Computed values

crystal; space group; method; plasma frequency [eV]; rms Fermi velocity [×10⁵ m/s]; resistivity times mean free path [×10⁻¹⁶ Ω m²]; lowest plasma frequency [eV]; highest plasma frequency [eV]; resistivity times mean free path along best axis [×10⁻¹⁶ Ω m²]
Y6Ge2TeS3; C2/m; DFT-r2SCAN; 3.48; 6.45; 26.9; 2.83; 3.86; 21.3